DFT results

rVV10 gives the V(W)^{0} defect (site 3 of 3) in NbW3SSe7 [No. 6] (24-atom cell) a density of states within about 0.4 eV of the Fermi energy of 0.503 states/eV per atom.
HSE06 gives Fe substituting for Si (site 2 of 2) in 4H-SiC [P63mc] (1 in 16) (remark: doubtful: it includes the strain energy of another functional's geometry) an energy of substitution of 4.35 eV.
HSE12 gives pyrite-type PdSe2(010) surface (15.0 Å film) (remark: doubtful: it includes the strain energy of another functional's geometry) a surface formation energy of -0.07 J/m^2.
r²SCAN gives Sr2Pt2In [No. 15] a heat of formation of -0.92 eV atom⁻¹.